Computed values

When a neutral copper-on-germanium antisite in BaYCu₂Ge₂ in P3̄m1, no. 164 (24 atoms per supercell) is calculated with r2SCAN, the mean radial displacement of the defect's first coordination shell (positive outward) is 0.040 Å and the maximum host-atom displacement is 0.219 Å.
We ran PBEsol on a neutral niobium interstitial in HfNb₅C₄ in P1̄, no. 2 (30 atoms per supercell) (remark: doubtful: it relaxed to a cell whose proportions differ from the given one's by over 8%) and found that its density of states within about 0.4 eV of the Fermi energy is 0.415 states/eV per atom.
When CaRuO₄ in I4₁/amd, no. 141 is calculated with HSEsol, the calculated maximum gap around the Fermi energy is 2.354 eV, the calculated HOMO-LUMO gap is 2.354 eV and the largest single-site spin moment (m_max) is 0.911 μB.
We ran r2SCAN on Ti₃Cu₂Ga in P4/mmm, no. 123 and found that its volume is 14.5 A^3/atom.